SG4 gives Zn5Cu4 (I4/mmm, #139) a computed band gap of 0.00 eV. HISS predicts that Zr3As4 (I-43d, #220) has a DOS within ~0.4 eV of EF of 0.116 states/eV per atom. r²SCAN+D3(BJ)-ATM predicts that YSbO4 (I41/amd, #141) has an orientationally averaged effective hole mass (harmonic average) of 1.797 m_0. LDA predicts that Si2Ge3C (Imm2) (+1% biaxial strain in the (001) plane, other dimensions held) has a DOS within ~0.2 eV of EF of 0.042 states/eV per atom. PET-OMat-S (machine-learned potential) gives Ba2ZnNAs (P21/m, #11) a ΔEf of -0.75 eV/atom. MACE-MPA-0 (machine-learned potential) predicts that Mn3CoRu5Bi3 (Imm2) has a bulk elastic modulus of 183 GPa. optPBE-vdW gives AlInSe4 (C2/m) (remark: doubtful: the gap is so narrow that the bands may be inverted) an orientationally averaged effective hole mass (harmonic average) of 0.618 m_0. SevenNet-l3i5 (machine-learned potential) predicts that PdAgCu (P3m1, #156) has a bulk elastic modulus of 134 GPa. v2-sregTM gives L21 TaNi2Al a DOS within ~0.2 eV of EF of 0.571 states/eV per atom and a Fermi velocity averaged over the Fermi surface of 3.655 10⁵ m/s. HSE06 gives Ba3Sc4O9 (R-3, #148) (remark: without LO-TO splitting) a highest-frequency Γ mode without LO–TO splitting of 729 cm-1. PET-OMat-S (machine-learned potential) gives Pb5C4Ge (I-4m2, #119) (+0.5% (001) biaxial strain) a lowest zone-center optical phonon frequency (negative if imaginary) of 35.95 cm-1. r2SCAN gives MgAu2GeO4 (I-4) (on the lattice of MgAg2GeO4) (remark: without LO-TO splitting) a highest-frequency Γ mode without LO–TO splitting of 777 cm-1. optB88-vdW predicts that MgMoCl6 (R-3) has a volume per atom of 22.6 Å^3/atom. r2SCAN predicts that In3Al2AsSb4 (R3m, #160) (+1% (10-10) biaxial strain) has a lowest zone-center optical phonon frequency (negative if imaginary) of 29.39 cm-1. r²SCAN-L predicts that MgPt2In (I4/mmm) (-1.5% biaxial strain in the (001) plane) has a DOS within ~0.2 eV of EF of 0.228 states/eV per atom, a Fermi velocity averaged over the Fermi surface of 10.79 10⁵ m/s, an E(ε) − E(0) of 4.870 meV/atom and an average in-plane stress (tensile positive) of -3.122 GPa. r2SCAN gives MgCd2HgTe4 (P-42m) (at 4 GPa) (remark: without LO-TO splitting) a highest-frequency Γ mode without LO–TO splitting of 284 cm-1. PBEsol predicts that ZrWN (P31m, #157) has a DOS within ~0.2 eV of EF of 0.323 states/eV per atom, a polycrystalline shear modulus in the Voigt-Reuss-Hill approximation of 146.0 GPa, a modulus of elasticity (Hill average) of 370.5 GPa, an elastic tensor component C11 of 459.6 GPa, an elastic tensor component C12 of 143.3 GPa and an elastic tensor component C13 of 188.1 GPa. PBEsol gives Sr4Mg2BiAsSb2 (Pm, #6) a volume per atom of 31.9 Å^3/atom. MACE-MPA-0 (machine-learned potential) gives L11 PtCu (pressurized to 3 GPa) a lowest zone-center optical phonon frequency (negative if imaginary) of 104.3 cm-1. PBEsol gives CaMg5La4 (P2/m, #10) an average distance from Ca to its 12 nearest neighbors of 3.434 angstrom and an average distance from Mg to its 12 nearest neighbors of 3.426 angstrom. r2SCAN predicts that ordered HgSe0.6Te0.4 (Imm2, #44) has a lattice parameter along the a axis of 4.491 angstrom, a b-axis length of 22.43 angstrom, a lattice parameter c of 6.316 angstrom, a calculated density of 7.804 g/cm³ and an average nearest-neighbor distance of 2.702 angstrom. vdW-DF3-opt2 gives CsYMgSe3 (Cmcm, #63) an effective mass of electrons of 0.56 m_0. PBEsol+DMFT gives CaZrCo2 (P4/mmm) a largest paramagnetic-state d-shell local moment at long times of 0.350 Bohr magnetons, a largest instantaneous d-shell magnetic moment of 1.429 Bohr magnetons and an effective mass enhancement of 1.742. r2SCAN predicts that YScIn2N4 (P-42m, #111) has a lattice parameter along the a axis of 5.069 angstrom, a lattice parameter c of 4.958 angstrom, a calculated density of 5.468 g/cm³ and an average nearest-neighbor distance of 2.144 angstrom.